CrCo2 in Immm | HSE (remark: doubtful: the cell isn't fully relaxed) | calculated bandgap energy 0.0 eV
CsPS3 in Immm | MACE-MPA-0+D3(BJ) (machine-learned potential) | heat of formation -0.8 eV atom⁻¹